First-principles data

| compound | system | method | remark | result |
|---|---|---|---|---|
| the gas-phase abstraction SiH2I2 + CH3 → SiHI2 + CH4 | - | r2SCAN-D4//ωB97X-D3(BJ) | - | H(products) − H(reactants) at 298 K -75.4 kJ mol⁻¹ |
| exchange reaction MoOCl₃(g) + Al(CH₃)₃(g) → MoO(CH₃)Cl₂(g) + Al(CH₃)₂Cl(g) | - | CCSD(T)//ωB97X-D3(BJ) | not checked against measurements | H(products) − H(reactants) at 298 K -83.6 kJ mol⁻¹ |
| gas-phase reaction RuI3 + NH3 → RuI2(NH2) + HI | - | r2SCAN-D4//PBE0-D3(BJ) | not checked against measurements | molar enthalpy of reaction, Δ_rH_m, at 298 K 94.0 kJ mol⁻¹ |
| gas-phase reaction Rh(acnac)3 + NH3 → Rh(NH2)(acnac)2 + Hacnac | acnac: 4-methylamino-3-penten-2-onato | r2SCAN-D4//PBE0-D3(BJ) | not checked against measurements | molar enthalpy of reaction, Δ_rH_m, at 298 K 153.7 kJ mol⁻¹ |
| gas-phase reaction In(NMe2)3 + HF → InF(NMe2)2 + HNMe2 | - | ωB97M-V//PBE0-D3(BJ) | not checked against measurements | molar enthalpy of reaction, Δ_rH_m, at 298 K -69.6 kJ mol⁻¹; free energy change ΔG for the reaction at 298 K, 1 bar -80 kJ mol⁻¹; free energy change ΔG for the reaction at 500 K, 1 bar -88 kJ mol⁻¹; free energy change ΔG for the reaction at 700 K, 1 bar -96 kJ mol⁻¹ |
| gas-phase reaction Hf(CH3)2Cp2 + cyclo[OSiH2OSiH2OSiH2OSiH2] → Hf(OSiH2OSiH2OSiH2OSiH2CH3)(CH3)Cp2 | second reactant: a molecular model of a siloxane ring of four Si; surface modeled: silica | PW6B95-D3(BJ)//ωB97X-D3(BJ) | not checked against measurements | H(products) − H(reactants) at 298 K -102.8 kJ mol⁻¹ |
| gas-phase reaction AlHMe2 + NH3 → AlMe2(NH2) + H2 | - | r2SCAN-D4//PBE0-D3(BJ) | not checked against measurements | molar enthalpy of reaction, Δ_rH_m, at 298 K -93.4 kJ mol⁻¹ |
| the gas-phase reaction AlEt2Cl + HF → AlEt2F + HCl | - | PBE0-D3(BJ) | - | molar enthalpy of reaction, Δ_rH_m, at 298 K -13.8 kJ mol⁻¹; ΔS of reaction at T = 298 K and p = 1 bar 8 J/(mol K) |